According to r2SCAN+rVV10, the (101) surface of CsRbSc2O4 (Pc) has a surface energy γ of 0.96 J m-2. According to r2SCAN, the (01-12) surface of rhombohedral Ga3P6N13 (R3m, no. 160) (remark: may be polar) has a surface energy γ of 2.02 J m-2.